Task: estimate the DFT-HSE06 result for TlErMo2O8 [P-3m1, trigonal] (remark: 4f levels left out).
Answer: calculated energy gap 5.06 eV

Q: What does DFT-r2SCAN give for La8RuAu2C [P-1, triclinic]?
A: The mean Bader charge on lanthanum atoms is 0.92 e, the mean Bader charge on ruthenium atoms is -1.86 e, the mean Bader charge on gold atoms is -1.75 e and the mean Bader charge on carbon atoms is -1.99 e.

Task: estimate the DFT-r2SCAN result for YIrB4 [Pbam].
Answer: Y 4d PDOS per atom integrated over occupied states 2.0, occupied Y 4d band center relative to the Fermi level -4.73 eV, Ir 5d PDOS per atom integrated over occupied states 7.6, occupied Ir 5d band center relative to the Fermi level -4.36 eV, B 2p PDOS per atom integrated over occupied states 2.5 and occupied B 2p band center relative to the Fermi level -5.29 eV

Q: What does DFT-r2SCAN give for Na3Sr(BO3)2 [P-3m1]?
A: The net magnetization is 0.08 μB/atom.